Formula & Symmetry & Functional & D(E_F) [per eV per atom] \\
\hline
La₂Ni₄AlSi₃ & P4̄m2, #115 & r2SCAN meta-GGA & 0.68 \\
ScCoCuIn & F-43m & r2SCAN meta-GGA & 0.43 \\
LaMg2Zn2Ga2 & R-3m & r2SCAN meta-GGA & 0.22 \\
SrPt₄B₄ & I4/m, #87 & r2SCAN meta-GGA & 0.21 \\
Ca₂Zn₁₅In₂ & R3̄m, #166 & r2SCAN meta-GGA & 0.24 \\
Y₃AuAl₃Sn₂ & P6̄2m, #189 & r2SCAN meta-GGA & 0.45 \\
Sr₂MgAl & Fm3̄m, #225 & r2SCAN meta-GGA & 0.70 \\
RhAg₂Zn₅ & I4/mmm, #139 & r2SCAN meta-GGA & 0.27 \\
CsLiPaTe₄ & P2₁/m, #11 & r2SCAN+rVV10 & 0.16 \\
Ba₂Zn₄Ga₃Al & P4̄m2, #115 & r2SCAN meta-GGA & 0.42 \\
Y₂MgPt₄Si₃ & P4̄m2, #115 & r2SCAN meta-GGA & 0.43 \\
Pd₃CuAl₂ & P4/mmm, #123 & r2SCAN meta-GGA & 0.35 \\
La₆Sn₂Ge & Amm2, #38 & r2SCAN meta-GGA & 0.71 \\
AuRh₅Se₈ & F4̄3m, #216 & r2SCAN meta-GGA & 0.44 \\
Ba₃PdAu & Amm2, #38 & r2SCAN meta-GGA & 0.72 \\
ordered ScTe₀.₂₅Se₀.₇₅ & Pmmm, #47 & r2SCAN meta-GGA & 0.61 \\
Mn₄Co₈Ga₃Al & R3̄m, #166 & r2SCAN meta-GGA & 0.37 \\
Ca₃Sn₂N₂ & P2₁/m, #11 & r2SCAN meta-GGA & 0.17 \\
CaLaPdSn₂ & C2/m, #12 & r2SCAN meta-GGA & 0.43 \\
Ba₄Zn₆F₁₉ & I23, #197 & r2SCAN meta-GGA & 0.073 \\
ScMgRuPd & P4mm & r2SCAN meta-GGA & 0.45 \\
Ca₂Ir₄GaSi₃ & P4̄m2, #115 & r2SCAN meta-GGA & 0.37 \\
Rh₂B & Pnma, #62 & r2SCAN meta-GGA & 0.77 \\
Ca₃Zr₂NbN₆ & C2/m, #12 & r2SCAN meta-GGA & 0.17 \\
Rb₃CdF₆ & P2₁/c, #14 & r2SCAN meta-GGA & 0.83 \\
Nb₂BSb & P6₃/mmc, #194 & r2SCAN meta-GGA & 0.32 \\
PtAlTe₄ & C2/m, #12 & r2SCAN+rVV10 & 0.37 \\
Fe5Ni & P4/mmm & r2SCAN meta-GGA & 0.66 \\
TaSe₃ & Pmmn, #59 & r2SCAN+rVV10 & 0.37 \\
MgAlSi & P4/nmm, #129 & r2SCAN meta-GGA & 0.35 \\
Mg₅Pd₄In & P4/mmm, #123 & r2SCAN meta-GGA & 0.36 \\
VNiSi & Pnma & r2SCAN meta-GGA & 0.24 \\